* monoclinic Br2 F1 Pd1 (space group C2): r2SCAN+rVV10 volume 24 Å³/atom
* orthorhombic Ag1 Li3 S2 (space group Ibam): a calculation of effective masses (r2SCAN on HSE06's structure, without spin-orbit coupling) hole mass in the lightest direction 0.37 mₑ, hole mass in the heaviest direction 1.02 mₑ, holes' distance to the next band at their edge 0.51 eV, electrons' least distance to the next band, among the states near their edge 0.35 eV, holes' least distance to the next band, among the states near their edge 0.43 eV
* BaPd2Ge2 (space group I4/mmm): GGA-PBE volume 22 Å³/atom
* orthorhombic B1 N2 P1 (space group Pmn2_1): HSE volume 9 Å³/atom